Calculated properties

When cyclo[C(C(C)(CH))CCC(CH$_{3}$)(O)CHCH]* + O* → cyclo[C(C(C)$_{2}$)CCC(CH$_{3}$)(O)CHCH]* + OH* on Ru(10$\bar{1}$1) is calculated with harmonic transition-state theory on r2SCAN+rVV10//rev-vdW-DF2 (remark: the same calculation in rev-vdW-DF2 missed its lab check on barriers), the log₁₀(k$_{1}$/s⁻¹), forward step, per site with θ = 1 for each adsorbed reactant, T = 200 °C is -6.4, the log₁₀(k$_{1}$/s⁻¹), forward step, per site with θ = 1 for each adsorbed reactant, T = 300 °C is -3.0, the log₁₀(k$_{1}$/s⁻¹), forward step, per site with θ = 1 for each adsorbed reactant, T = 400 °C is -0.5 and the 300 °C reverse rate constant per site at unit coverages, log10(k/s⁻¹) is 3.5.

We ran harmonic transition-state theory on RPBE//rev-vdW-DF2 on the dissociation of adsorbed CH$_{2}$CC into adsorbed CH$_{2}$ and C2 on Si-terminated hexagonal MoSi$_{2}$(10$\bar{1}$1) (remark: the surface itself rearranges; the barrier may be too low, as DFT didn't follow the whole path) and found that its log10 of the forward rate constant in s⁻¹ at 200 °C is 1.2, its log10 of the forward rate constant in s⁻¹ at 300 °C is 3.3, its log10 of the forward rate constant in s⁻¹ at 400 °C is 4.7 and its 300 °C reverse rate constant per site at unit coverages, log10(k/s⁻¹) is 5.3.

When the reaction Ir(cod)(Cp)* + O* → Ir(cyclo[CCHCHCHCH])(cod)* + OH* on Ir(111) (cod: 1,5-cyclooctadiene) is calculated with harmonic transition-state theory on optB88-vdW//rev-vdW-DF2 (remark: the same calculation in rev-vdW-DF2 missed its lab check on barriers; a lower path, on which other bonds change too, may exist; only an estimate, as no saddle converged), the log₁₀(k$_{1}$/s⁻¹), forward step, per site with θ = 1 for each adsorbed reactant, T = 200 °C is 6.0, the log₁₀(k$_{1}$/s⁻¹), forward step, per site with θ = 1 for each adsorbed reactant, T = 300 °C is 7.3, the log₁₀(k$_{1}$/s⁻¹), forward step, per site with θ = 1 for each adsorbed reactant, T = 400 °C is 8.2 and the 300 °C reverse rate constant per site at unit coverages, log10(k/s⁻¹) is -12.5.

We ran harmonic transition-state theory on RPBE//rev-vdW-DF2 on *NH$_{3}$ + *Br → *NH$_{2}$ + *HBr on Mo(111) and found that its log₁₀(k$_{1}$/s⁻¹), forward step, per site with θ = 1 for each adsorbed reactant, T = 200 °C is -7.7, its log₁₀(k$_{1}$/s⁻¹), forward step, per site with θ = 1 for each adsorbed reactant, T = 300 °C is -4.2, its log₁₀(k$_{1}$/s⁻¹), forward step, per site with θ = 1 for each adsorbed reactant, T = 400 °C is -1.7 and its 300 °C reverse rate constant per site at unit coverages, log10(k/s⁻¹) is 11.0.

When the elementary step CH$_{3}$N(C)CH$_{2}$* + * → CH$_{3}$NC* + CH$_{2}$* on Cu(111) is calculated with harmonic transition-state theory on RPBE//rev-vdW-DF2 (remark: a stray imaginary mode, so a lower structure may lie near), the log10 of the forward rate constant in s⁻¹ at 200 °C is -0.1, the log10 of the forward rate constant in s⁻¹ at 300 °C is 2.3, the log10 of the forward rate constant in s⁻¹ at 400 °C is 4.0 and the 300 °C reverse rate constant per site at unit coverages, log10(k/s⁻¹) is -0.3.

We ran harmonic transition-state theory on r2SCAN+rVV10//rev-vdW-DF2 on breakdown of Hf(NH$_{2}$)Cl$_{2}$ already adsorbed on Hf/N-terminated HfN(100) into HfCl$_{2}$* and NH$_{2}$* (remark: the same calculation in rev-vdW-DF2 missed its lab check on barriers) and found that its log10 of the forward rate constant in s⁻¹ at 200 °C is 2.0, its log10 of the forward rate constant in s⁻¹ at 300 °C is 3.9 and its log10 of the forward rate constant in s⁻¹ at 400 °C is 5.2.

When the reaction TiCpCl2* → TiCpCl* + Cl* on Al-terminated γ-TiAl(110) is calculated with harmonic transition-state theory on RPBE//rev-vdW-DF2 (remark: may include the slab's own magnetism), the log10 of the forward rate constant in s⁻¹ at 200 °C is 10.2, the log10 of the forward rate constant in s⁻¹ at 300 °C is 10.7, the log10 of the forward rate constant in s⁻¹ at 400 °C is 11.0 and the 300 °C reverse rate constant per site at unit coverages, log10(k/s⁻¹) is 10.9.

We ran harmonic transition-state theory on RPBE//rev-vdW-DF2 on the reaction SiF2N(CH3)2* → N(CH3)2* + SiF2* on Si-terminated Mo3Si(110) and found that its log10 of the forward rate constant in s⁻¹ at 200 °C is 5.0, its log10 of the forward rate constant in s⁻¹ at 300 °C is 6.5, its log10 of the forward rate constant in s⁻¹ at 400 °C is 7.6 and its 300 °C reverse rate constant per site at unit coverages, log10(k/s⁻¹) is 10.8.

When the reaction Rh(EtCp)(chd)* → Rh(cyclo[C(CHCH3)CHCHCHCH])(chd)* + H* on Rh(111) precovered with 10.2 H per nm² (1.57 nm² cell, chd: 1,3-cyclohexadiene) is calculated with harmonic transition-state theory on optB88-vdW//rev-vdW-DF2 (remark: the same calculation in rev-vdW-DF2 missed its lab check on clean surfaces' barriers; may be too fast, as any rise to the separated fragments isn't counted), the log10 of the forward rate constant in s⁻¹ at 200 °C is 8.8, the log10 of the forward rate constant in s⁻¹ at 300 °C is 9.5 and the log10 of the forward rate constant in s⁻¹ at 400 °C is 10.0.

When the reaction SiH2I* → SiH2* + I* on Si-terminated MnP-type RhSi(011) (axes b < a < c) is calculated with harmonic transition-state theory on r2SCAN+rVV10//rev-vdW-DF2 (remark: the same calculation in rev-vdW-DF2 missed its lab check on barriers), the log10 of the forward rate constant in s⁻¹ at 200 °C is 11.4, the log10 of the forward rate constant in s⁻¹ at 300 °C is 11.7, the log10 of the forward rate constant in s⁻¹ at 400 °C is 11.8 and the 300 °C reverse rate constant per site at unit coverages, log10(k/s⁻¹) is 11.1.

We ran harmonic transition-state theory on RPBE//rev-vdW-DF2 on the reaction C2H2* → CHC* + H* on N/Ti-terminated TiN(100) and found that its log10 of the forward rate constant in s⁻¹ at 200 °C is 7.2, its log10 of the forward rate constant in s⁻¹ at 300 °C is 8.5, its log10 of the forward rate constant in s⁻¹ at 400 °C is 9.5, its 300 °C reverse rate constant per site at unit coverages, log10(k/s⁻¹) is 6.4 and its log₁₀ of the surface reaction probability per collision from the gas phase at 300 °C is -8.8.

We ran harmonic transition-state theory on r2SCAN+rVV10//rev-vdW-DF2 on the surface reaction W(OH)F$_{4}$* + H* → WF$_{4}$* + H$_{2}$O* on the Si-terminated (112) surface of tetragonal WSi$_{2}$ (remark: the same calculation in rev-vdW-DF2 missed its lab check on barriers; only an estimate, as no saddle converged) and found that its log₁₀(k$_{1}$/s⁻¹), forward step, per site with θ = 1 for each adsorbed reactant, T = 200 °C is -12.0, its log₁₀(k$_{1}$/s⁻¹), forward step, per site with θ = 1 for each adsorbed reactant, T = 300 °C is -7.2, its log₁₀(k$_{1}$/s⁻¹), forward step, per site with θ = 1 for each adsorbed reactant, T = 400 °C is -3.9 and its 300 °C reverse rate constant per site at unit coverages, log10(k/s⁻¹) is 4.9.

When the surface reaction CH$_{3}$CH$_{2}$CHC_ads → CH$_{3}$CHCHC_ads + H_ads on single-crystal Co(0001) is calculated with harmonic transition-state theory on r2SCAN+rVV10//rev-vdW-DF2 (remark: the same calculation in rev-vdW-DF2 missed its lab check on barriers), the log10 of the forward rate constant in s⁻¹ at 200 °C is 6.1, the log10 of the forward rate constant in s⁻¹ at 300 °C is 7.2, the log10 of the forward rate constant in s⁻¹ at 400 °C is 8.0 and the 300 °C reverse rate constant per site at unit coverages, log10(k/s⁻¹) is 5.6.

We ran harmonic transition-state theory on RPBE//rev-vdW-DF2 on breakdown of Al(CH$_{2}$CHCH$_{2}$)(C$_{2}$H$_{5}$) already adsorbed on Al/Ir-terminated IrAl(110) into Al(CH$_{2}$CHCH$_{2}$)* and C$_{2}$H$_{5}$* and found that its log10 of the forward rate constant in s⁻¹ at 200 °C is 0.8, its log10 of the forward rate constant in s⁻¹ at 300 °C is 2.8, its log10 of the forward rate constant in s⁻¹ at 400 °C is 4.2 and its 300 °C reverse rate constant per site at unit coverages, log10(k/s⁻¹) is 7.4.

When the surface reaction CH$_{3}$CH(CH$_{2}$)O_ads → CH$_{3}$CH(CH)O_ads + H_ads on C54-type TiSi$_{2}$(131) terminated by both Si and Ti atoms (axis convention a < b < c) is calculated with harmonic transition-state theory on optB88-vdW//rev-vdW-DF2 (remark: the same calculation in rev-vdW-DF2 missed its lab check on barriers), the log10 of the forward rate constant in s⁻¹ at 200 °C is 4.2, the log10 of the forward rate constant in s⁻¹ at 300 °C is 5.7, the log10 of the forward rate constant in s⁻¹ at 400 °C is 6.8 and the 300 °C reverse rate constant per site at unit coverages, log10(k/s⁻¹) is 7.9.

We ran harmonic transition-state theory on r2SCAN+rVV10//rev-vdW-DF2 on the transformation of the adsorbed CCCHCHCHCHCHCH ring into CHCHCHCHCCCHCH* at the Si-terminated IrSi(011) surface (axes chosen so that b < a < c) (remark: the same calculation in rev-vdW-DF2 missed its lab check on barriers) and found that its log10 of the forward rate constant in s⁻¹ at 200 °C is -1.3, its log10 of the forward rate constant in s⁻¹ at 300 °C is 1.3, its log10 of the forward rate constant in s⁻¹ at 400 °C is 3.2 and its log10(k_−1/s⁻¹), reverse step, T = 300 °C is -4.7.

We ran harmonic transition-state theory on rev-vdW-DF2 on the surface reaction NHNH_ads → NHN_ads + H_ads on single-crystal Pt(111) (remark: this method missed its lab check on barriers) and found that its log10 of the forward rate constant in s⁻¹ at 200 °C is 7.1, its log10 of the forward rate constant in s⁻¹ at 300 °C is 8.2, its log10 of the forward rate constant in s⁻¹ at 400 °C is 9.0, its 300 °C reverse rate constant per site at unit coverages, log10(k/s⁻¹) is 4.6 and its log₁₀ of the surface reaction probability per collision from the gas phase at 300 °C is 0.0.

We ran harmonic transition-state theory on RPBE//rev-vdW-DF2 on the reaction Al(CH3CH(CH2)CH3)3* → Al(CH3CH(CH2)CH3)2* + CH3CH(CH2)CH3* on Al-terminated θ-CuAl2(001) precovered with 15.9 Al per nm² (A = 1.83 nm²) (remark: the surface itself rearranges; a bond is so stretched that an adsorbate may be little more than its pieces; an adsorbed state may be short-lived; no saddle was found on the path; may be too fast, as any rise to the separated fragments isn't counted; the reactant is unbound in this method, so this means little) and found that its log10 of the forward rate constant in s⁻¹ at 200 °C is 13.0, its log10 of the forward rate constant in s⁻¹ at 300 °C is 13.1 and its log10 of the forward rate constant in s⁻¹ at 400 °C is 13.1.

We ran harmonic transition-state theory on optB88-vdW//rev-vdW-DF2 on the reaction CCHCCHC* → CCHC* + CHC* on Si-terminated TiSi(210) (axes b < c < a) (remark: the same calculation in rev-vdW-DF2 missed its lab check on barriers; the barrier may be too low, as DFT didn't follow the whole path) and found that its log10 of the forward rate constant in s⁻¹ at 200 °C is 0.1, its log10 of the forward rate constant in s⁻¹ at 300 °C is 2.4, its log10 of the forward rate constant in s⁻¹ at 400 °C is 4.0 and its 300 °C reverse rate constant per site at unit coverages, log10(k/s⁻¹) is 5.2.

We ran harmonic transition-state theory on rev-vdW-DF2 on ligand loss from Al(CH$_{3}$CH(CH$_{2}$)CH$_{3}$)2Cl* to give Al(CH$_{3}$CH(CH$_{2}$)CH$_{3}$)Cl* and CH$_{3}$CH(CH$_{2}$)CH$_{3}$* on aluminum/rhodium-terminated RhAl(110) (remark: this method missed its lab check on barriers; an adsorbate has partly split) and found that its log10 of the forward rate constant in s⁻¹ at 200 °C is 7.1, its log10 of the forward rate constant in s⁻¹ at 300 °C is 8.1 and its log10 of the forward rate constant in s⁻¹ at 400 °C is 8.8.

When the reaction WCl6* + SiH3* → WCl5* + SiH3Cl* on W(110) is calculated with harmonic transition-state theory on RPBE//rev-vdW-DF2 (remark: close to its periodic image, so may depend on the cell's size; only an estimate, as no saddle converged; further bonds break past the saddle), the log₁₀(k$_{1}$/s⁻¹), forward step, per site with θ = 1 for each adsorbed reactant, T = 200 °C is 6.1, the log₁₀(k$_{1}$/s⁻¹), forward step, per site with θ = 1 for each adsorbed reactant, T = 300 °C is 7.3, the log₁₀(k$_{1}$/s⁻¹), forward step, per site with θ = 1 for each adsorbed reactant, T = 400 °C is 8.1 and the 300 °C reverse rate constant per site at unit coverages, log10(k/s⁻¹) is -15.5.

We ran harmonic transition-state theory on r2SCAN+rVV10//rev-vdW-DF2 on the reaction Ta(NH)I4* → Ta(NH)I3* + I* on N-terminated ε-TaN(10-11) (remark: the same calculation in rev-vdW-DF2 missed its lab check on barriers; a reactant or product has no intact minimum) and found that its log10 of the forward rate constant in s⁻¹ at 200 °C is 11.8, its log10 of the forward rate constant in s⁻¹ at 300 °C is 11.9 and its log10 of the forward rate constant in s⁻¹ at 400 °C is 12.0.